Simulation summary

Crystal & System & Functional & Remark & Effective electron correlation energy, U_eff, of the defect in charge state -2 [eV] & Effective electron correlation energy, U_eff, of the defect in charge state -3 [eV] \\
\hline
vacancy on the Si site near the interface of SiO$_{2}$ on the polar faces of 4H-polytype SiC, model 3 & depth 5.8 Å in 4H-SiC from interface 1, Si-face (0001) 4H-SiC/SiO$_{2}$, 4-fold C-coordinated site & HSE06 & one site in one model; this method missed its lab check & 0.41 & 0.57 \\